| Formula | Space group | System | Theory | True shear stress at a shear strain of 34.1% [GPa] | True shear stress at a shear strain of 35% [GPa] |
|---|---|---|---|---|---|
| disilicon dinitride oxide (Si2N2O) | Cmc21 | sinoite structure, axes c < b < a, in shear on (100) along [001], other stresses relaxed | DFT-r2SCAN | 18.6 | 16.3 |